Computed values

r²SCAN gives BaAgO2 (space group Cmcm, #63) a mass that the first step gives off as O2 of 2.9 %. r²SCAN predicts that orthorhombic bismuth metasilicate (space group Cmc21, #36) has a mass that the first step gives off as O2 of 3.0 %. r2SCAN+U gives Li2NiIO6 (space group R3, #146) a mass that the first step gives off as O2 of 4.1 %. r²SCAN predicts that NaGdAg6O8 (space group Pm-3, #200) has a mass that the first step gives off as O2 of 1.9 %. r2SCAN+U predicts that Sr2NdFeO5 (space group Ima2, #46) has a mass that the first step gives off as O2 of 5.3 %. r²SCAN predicts that Na2Ba(O2)2 (space group C2/m, #12) has a mass that the first step gives off as O2 of 6.5 %. r²SCAN predicts that Ba2CrNbO6 (space group R-3m) has a mass that the first step gives off as O2 of 4.7 %. r²SCAN gives ordered Cs0.5Na0.5O (space group Pmmn, #59) a mass that the first step gives off as O2 of 4.3 %. r2SCAN+U predicts that Na4FeO5 (space group C2/m, #12) has a mass that the first step gives off as O2 of 7.0 %. r²SCAN predicts that NaBa2CuO4 (space group P4/mmm, #123) has a mass that the first step gives off as O2 of 3.8 %. r²SCAN predicts that Ba2GdBiO6 (space group Fm-3m) has a mass that the first step gives off as O2 of 2.2 %. r2SCAN+U predicts that Rb2KCrO4 (space group P21, #4) has a mass that the first step gives off as O2 of 2.0 %. r2SCAN+U predicts that Fr4MnO4F (space group P21/m, #11) has a mass that the first step gives off as O2 of 1.6 %. r²SCAN predicts that Ni4CoO4(PO4) (space group I-4m2) (species: O2, start: crystal) has a mass that the first step gives off as O2 of 2.5 %. r²SCAN gives Ra3PbO5 (space group I4/mcm, #140) a mass that the first step gives off as O2 of 1.7 %. r²SCAN predicts that Rb5TlO4 (space group P21/m) has a mass that the first step gives off as O2 of 2.3 %. r2SCAN+U gives K3MnO4 (space group I-42m) a mass that the first step gives off as O2 of 6.8 %. r²SCAN gives Ba2FeO4 (space group C2/m) a mass that the first step gives off as O2 of 2.0 %. r²SCAN gives SrAgO2 (space group C2/m) a mass that the first step gives off as O2 of 3.5 %. r²SCAN predicts that trilithium borate (space group P63/m, #176) has a mass that the first step gives off as O2 of 33.5 %. r²SCAN gives CsKCrO4 (space group P3m1, #156) a mass that the first step gives off as O2 of 2.4 %. r²SCAN gives KNaCrO4 (space group P3m1, #156) a mass that the first step gives off as O2 of 3.1 %. r²SCAN gives Ra2AgO3 (space group P42/mmc, #131) a mass that the first step gives off as O2 of 2.6 %. r²SCAN gives K3TlO3 (space group C2/m, #12) a mass that the first step gives off as O2 of 2.2 %. r²SCAN gives Cs2K2RhO4 (space group C2/m, #12) a mass that the first step gives off as O2 of 5.2 %. r2SCAN+U gives triiron tetraoxide (space group I41/amd, #141) (species: O2, start: crystal) a mass that the first step gives off as O2 of 27.6 %. r²SCAN predicts that NaRa2OsO6 (space group P-3m1, #164) has a mass that the first step gives off as O2 of 7.4 %. r²SCAN predicts that Na2CaPbO4 (space group P2/c, #13) has a mass that the first step gives off as O2 of 4.5 %. r²SCAN gives RaBa2(O2)3 (space group I4/mmm, #139) a mass that the first step gives off as O2 of 5.4 %. r2SCAN+U predicts that Cs2RbCrO4 (space group P21) has a mass that the first step gives off as O2 of 1.4 %. r²SCAN gives K4LiIO6 (space group C2/m, #12) a mass that the first step gives off as O2 of 4.1 %. r²SCAN predicts that Tl2Ra2O5 (space group Ima2, #46) has a mass that the first step gives off as O2 of 1.1 %.